At the r²SCAN level, the zinc gallium germanide Zn2Ga3Ge2 (R-3m) (no spin) shows a density of 5.90 g/cm³, a cohesive energy of 2.69 eV/atom and a states at Fermi level of 0.227 per eV per atom.
According to HSEsol, Na4Li7Cu3SnTe9 (C222_1) has a density of 4.55 g/cm³ and an energy above competing phases of 49 meV/atom.
According to r2SCAN+U, NiFeHTeO6 (Pc) has a density of 5.66 g/cm³ and an energy above competing phases of 25 meV/atom.
At the r²SCAN level, the nickel beryllium silicide Ni2BeSi2 (P-3m1) shows a density of 5.41 g/cm³, an energy above competing phases of -22 meV/atom, a cohesive energy of 4.96 eV/atom and a states at Fermi level of 0.21 per eV per atom.
At the r²SCAN level, SrCr3Si (R-3m) shows a density of 4.50 g/cm³, an energy above competing phases of 152 meV/atom, a cohesive energy of 3.45 eV/atom and a states at Fermi level of 0.55 per eV per atom.
According to GGA-PBEsol, the Ti-W-Fe compound Ti2W8Fe5 (P4_2/mnm) has a density of 14.75 g/cm³, an energy above competing phases of 88 meV/atom and a states at Fermi level of 0.96 per eV per atom.
According to r²SCAN, ZrCo2 (P63/mmc) has a density of 8.28 g/cm³, a cohesive energy of 5.25 eV/atom and a states at Fermi level of 0.921 per eV per atom. As measured, ZrCo2 (Fd-3m) has a density of 8.46 g/cm³.
According to r²SCAN, the praseodymium manganese silicide PrMn2Si2 (I4/mmm) has a density of 5.65 g/cm³, an energy above competing phases of -82 meV/atom and a states at Fermi level of 0.61 per eV per atom. Experimentally, PrMn2Si2 (I4/mmm) has a density of 5.94 g/cm³ (ThCr2Si2 type, powder, 293 K, from lattice constants, neutron diffraction).